compound; symmetry; theory; lattice thermal conductivity along a at 300 K by the Boltzmann equation in HSE06 [W/(m K)]; lattice thermal conductivity along b at 300 K by the Boltzmann equation in HSE06 [W/(m K)]; lattice thermal conductivity along c at 300 K by the Boltzmann equation in HSE06 [W/(m K)]; free path beyond which half of the heat is carried at 300 K by the Boltzmann equation in HSE06 [nm]; mean lattice thermal conductivity with one isotope of each element at 300 K by the Boltzmann equation in HSE06 [W/(m K)]; share of the heat-carrying phonons' scattering that is by four-phonon collisions at 300 K by the Boltzmann equation in HSE06 [%]
Al6C3N2; R-3m, no. 166; HSE06; 46.46; 46.46; 29.48; 50.7; 40.85; 3.2